{"compound": "V3Ti2Se7Te3", "space_group": "P3m1", "method": "r2SCAN+rVV10", "total magnetic moment per atom [μB per atom]": 0.23}
{"compound": "2H-niobium disulfide", "space_group": "P6_3/mmc, hexagonal", "system": "(0001) in-plane biaxial strain of +2.25%", "method": "DFT (r2SCAN)", "density of electronic states g(E) within roughly 0.2 eV on either side of the Fermi level [states/eV per atom]": 0.985}
{"compound": "tetragonal Nb2CoLaO7Br", "space_group": "P4/mmm, tetragonal", "method": "PET-OMat-S (machine-learned potential)", "atomic volume [Å³ per atom]": 15.5}
{"compound": "rhombohedral palladium zinc oxide Pd4ZnO8", "space_group": "R-3m, rhombohedral", "method": "WC", "remark": "doubtful: it includes the strain energy of another functional's geometry", "formation energy [eV atom⁻¹]": -0.54}